Calculated properties

Ba-deficient perovskite BaZrO₃ with 1 Ba-site vacancy and 2 Ba-site Nd per 8 f.u., Pmm2 symmetry, lowest in energy of the configurations tested, relaxed at zero stress by r2SCAN+rVV10 (remark: not checked against measurements) => maximum deviation of oxygen from its ideal crystallographic position 0.55 Å
anatase TiO2 with 1 Mg for Ti and 1 W for Ti in 16 formula units, lowest arrangement found, stress-free, space group Pmm2 by r2SCAN+rVV10 (remark: not checked against measurements) => maximum deviation of oxygen from its ideal crystallographic position 0.12 Å
anatase-phase TiO₂ in which 1 Mg and 2 Sb replace Ti atoms in a cell of 16 formula units, most stable of the configurations tested, unstressed, C2 space group by r2SCAN+rVV10 (remark: not checked against measurements) => maximum deviation of oxygen from its ideal crystallographic position 0.11 Å